First-principles data

Formula & Space group & System & Theory & Calculated lowest direct band-gap energy E$_{dir}$ [eV] \\
\hline
SnPtS4 & C2/m & sheet, 1 layer & LDA (VWN) & 1.641 \\